With HSE, we obtain for W on the Hf site in Hf1 O4 Zr1 (Pc) (polar orthorhombic phase, Hf and Zr in alternate (001) planes, charge -2, spin 1, about C1 symmetry, nucleus: O with 2 Zr at 1.99 to 2.10 Å and 1 W at 2.07 Å, 2.07 Å from the atom with the most spin) (remark: this charge is never the stable one) a ¹⁷O A-tensor eigenvalue of smallest magnitude of -2.47 MHz, a ¹⁷O HFC principal value A_ii (second largest in magnitude) of 4.25 MHz, an oxygen-17 hyperfine interaction tensor eigenvalue farthest from zero of -7.33 MHz and a core-polarization contribution to the ¹⁷O isotropic hyperfine coupling constant of 2.34 MHz. With rev-vdW-DF2, we obtain for N2O adsorbed on Ru(0001) precovered with 1.9 chd per nm² (1.59 nm² cell, chd: 1,3-cyclohexadiene) (remark: this method missed its lab check on clean surfaces) an E_ad (negative = bound) of -1.60 eV. Calculations on the recoil ejection of HfF from the surface of hydroxylated monoclinic HfO2(001), with 7.6 bridging OH per nm², then modified (OH replaced by F: 5.7 per nm²) (outward-normal kick to the whole HfF group incl. shared ligands, 4 Hf-O, 1 Hf-F and 1 F-Hf bonds to the surface, Hf 1.16 Å below the highest atom, 1.06 nm² cell, 0 K, one trajectory, 16.4 eV recoil, departing fragment = kicked atoms plus ligands that stayed on them, minus any that broke away) with r2SCAN molecular dynamics (remark: may be off, as the trajectory didn't conserve energy well) yield a restoring (binding) force on the ejecting fragment at 161.8 fs of 1.29 eV/Å and a restoring (binding) force on the ejecting fragment at 223.3 fs of 2.02 eV/Å. Calculations on an excess argon atom in a-WN (averaged over structural models) with r²SCAN (remark: not checked against measurements; a most stable site has a host atom moved to another place, and a lower one may have been missed; a learned potential made the glass) yield a zero-point correction to the solution energy at the most stable site (from Ar gas) of 0.04 eV. With HSE06 on r2SCAN geometries, we obtain for diamond:Tl (Fd-3m host, 1.56% Tl occupancy of the C sites, 2.8×10²¹ dopants per cm³) (periodically repeated neutral dopants, lattice constants fixed at the undoped r2SCAN values, no SOC) (remark: not checked against measurements) a net magnetisation per impurity atom of 1 μB, a Tl magnetic moment of 0.18 μB and a local magnetic moment on the neighbors of Tl of 0.39 μB. Calculations on the etch step (*N)2(*NH)Si(NH2) + HF(g) + H2O(g) → (*N)2SiF(NH2)···*NH2 + H2O(g) (HF adding across the Si-N back bond (to *NH), with H2O as the proton's relay) on β-Si3N4(0001) with 6.0 NH2 and 6.0 NH per nm² (1.50 nm² cell) with ωB97M-V//r2SCAN+rVV10 (remark: not checked against measurements) yield a pre-reaction coadsorption energy of both molecules, negative when bound of -1.31 eV, a reaction energy ΔE = E(separated products) − E(separated reactants) of 0.69 eV, a reaction energy from the separated reactants to the separated products, at the best site found of 0.33 eV and a reaction energy from the separated reactants to the adsorbed products, before desorption of 0.03 eV. Calculations on Ge on the Sc site in Al1 Sc1 (Pm-3m) with r²SCAN (remark: not checked against measurements) yield a solution energy of Ge relative to bulk Ge and bulk Sc of 1.57 eV. Calculations on gaseous SiI3 (name: triiodosilyl radical) with binary-encounter-Bethe (BEB) theory on Hartree-Fock orbitals with an ωB97M-V threshold (remark: this method missed its lab check) yield a peak value of the total electron ionisation cross-section Q_ion of 18.5 Å².